[ωB97X-D3(BJ)] the gas-phase ligand exchange Pt(CH3)2(cod) + SiH3N(CH3)2 → Pt(N(CH3)2)(CH3)(cod) + SiH3CH3, cod: 1,5-cyclooctadiene: Pt-C distance (reacting bond in the first reactant) = 2.06 Å, Pt-C Mayer bond order (reacting bond in the first reactant) = 0.93, Hirshfeld charge on the Pt in the first reactant = 0.36 e, Si-N distance (reacting bond in the second reactant) = 1.72 Å, Si-N Mayer bond order (reacting bond in the second reactant) = 1.11, Hirshfeld charge on the Si in the second reactant = 0.34 e
[ωB97X-D3(BJ)] the reactant complex of the gas-phase insertion Pt(CH3)2(CO)2 + SiF2 → Pt(SiF2CH3)(CH3)(CO)2, singlet: Pt-C distance (bond that the reaction breaks) = 2.08 Å, Pt-C Mayer bond order (bond that the reaction breaks) = 0.89, Pt-Si distance (bond that the reaction forms) = 2.59 Å, Pt-Si Mayer bond order (bond that the reaction forms) = 0.66, Si-C distance (bond that the reaction forms) = 3.40 Å, Si-C Mayer bond order (bond that the reaction forms) = 0.02
[ωB97X-D3(BJ)] Pt(CH2CHCH2)2 + HI → Pt(CH2CHCH2)I + CH3CHCH2 protolysis transition state in the gas phase, singlet pathway, elementary step 1 of 2: Pt-C distance (bond that the reaction breaks) = 2.15 Å, Pt-C Mayer bond order (bond that the reaction breaks) = 1.63, H-I distance (bond that the reaction breaks) = 1.97 Å, H-I Mayer bond order (bond that the reaction breaks) = 0.45, Pt-I distance (bond that the reaction forms) = 2.79 Å, Pt-I Mayer bond order (bond that the reaction forms) = 0.47
[ωB97X-D3(BJ)] intermediate of the gas-phase silylation Pt(CH3)2(cod) + SiHCl3 → Pt(SiCl3)(CH3)(cod) + CH4, singlet, whose only reacting bonds are the old Pt-C and the new Pt-Si; cod: 1,5-cyclooctadiene: Pt-C distance (bond that the reaction breaks) = 2.08 Å, Pt-C Mayer bond order (bond that the reaction breaks) = 0.95, H-Si distance (bond that the reaction breaks) = 2.64 Å, H-Si Mayer bond order (bond that the reaction breaks) = 0.07, Pt-Si distance (bond that the reaction forms) = 2.27 Å, Pt-Si Mayer bond order (bond that the reaction forms) = 0.89
[ωB97X-D3(BJ)] reactant complex of the gas-phase protolysis Pt(CH3O)(CH3)2Cp + CH3OH → Pt(CH3O)2(CH3)Cp + CH4, calculated as a singlet: Pt-C distance (bond that the reaction breaks) = 2.05 Å, Pt-C Mayer bond order (bond that the reaction breaks) = 0.94, H-O distance (bond that the reaction breaks) = 0.99 Å, H-O Mayer bond order (bond that the reaction breaks) = 0.90, Pt-O distance (bond that the reaction forms) = 3.48 Å, Pt-O Mayer bond order (bond that the reaction forms) = 0.06
[ωB97X-D3(BJ)] gas-phase protolysis Pt(CH3)3Cp + CH3CH2OH → Pt(CH3CH2O)(CH3)2Cp + CH4: Pt-C distance (reacting bond in the first reactant) = 2.05 Å, Pt-C Mayer bond order (reacting bond in the first reactant) = 0.94, Hirshfeld charge on the Pt in the first reactant = 0.49 e, H-O distance (reacting bond in the second reactant) = 0.96 Å, H-O Mayer bond order (reacting bond in the second reactant) = 0.98
[ωB97X-D3(BJ)] gas-phase reaction Pt(CH3)2(COD) + Al(C2H5)3 → Pt(C2H5)(CH3)(COD) + Al(C2H5)2(CH3), cod: 1,5-cyclooctadiene: Pt-C distance (reacting bond in the first reactant) = 2.06 Å, Pt-C Mayer bond order (reacting bond in the first reactant) = 0.93, Hirshfeld charge on the Pt in the first reactant = 0.36 e, Al-C distance (reacting bond in the second reactant) = 1.96 Å, Al-C Mayer bond order (reacting bond in the second reactant) = 1.03, Hirshfeld charge on the Al in the second reactant = 0.57 e
[ωB97X-D3(BJ)] reactant complex of the gas-phase protolysis Pt(MeCp)(CH3)2Cl + HCl → Pt(MeCp)(CH3)Cl2 + CH4, calculated as a singlet: Pt-C distance (bond that the reaction breaks) = 2.05 Å, Pt-C Mayer bond order (bond that the reaction breaks) = 0.94, H-Cl distance (bond that the reaction breaks) = 1.31 Å, H-Cl Mayer bond order (bond that the reaction breaks) = 0.88, Pt-Cl distance (bond that the reaction forms) = 3.99 Å, Pt-Cl Mayer bond order (bond that the reaction forms) = 0.05